Q: What does DFT-HSE06 give for V_O with added H near the a-Al2O3/a-SiO2 interface (5.2 Å from interface 1 on the amorphous Al2O3 side) (remark: one site in one model; the glass itself may hold the carrier; includes a wider rearrangement of the stack; its depth differs with its charge; this method missed its lab check)?
A: The Fermi level above the amorphous Al2O3 VBM at which charge states +1 and -1 have equal formation energy is 5.13 eV.